Computed values

EAM (force field) run on cubic Laves phase TaCo2, +2.4% uniaxial strain parallel to [001] finished: strain energy Es = 3.554 meV atom⁻¹, uniaxial stress σ (positive in tension) = 3.664 GPa
PET-MAD-S 1.6 (machine-learned potential) run on NaAg4Br5 in C2/m finished: formation enthalpy = -0.81 eV atom⁻¹
MACE-MPA-0 (machine-learned potential) run on LaFe4P12 in Im-3, +1% (001) biaxial strain finished: strain energy Es = 3.404 meV atom⁻¹, avg. in-plane stress (+ = tension) = 3.786 GPa
SevenNet-0 (machine-learned potential) run on CuBiTe2 in P-4m2 finished: elastic constant C44 = 2.55 GPa, polycrystalline Poisson's ratio ν (Hill average) = 0.446, polycrystalline longitudinal sound velocity = 2.682 km s⁻¹, polycrystalline transverse sound velocity = 0.836 km s⁻¹, θD from the mean sound velocity = 87.18 K